Calculated properties

formula, space group, system, functional, lowest optical phonon at the zone centre (negative if imaginary) [cm⁻¹]
Al2In4P3Sb3, #156, [11-20] axis strained uniaxially by +0.8%, DFT (PBEsol), 25.99